At the MACE-MPA-0 (machine-learned potential) level, MgCdZn4O6 in Cm shows a bulk modulus B0 of 116 GPa.